DFT results

Calculations on hexagonal LuNiPb (P6̄2m) with r²SCAN yield a shear modulus of 52 GPa and a Young's modulus (Y) of 132 GPa.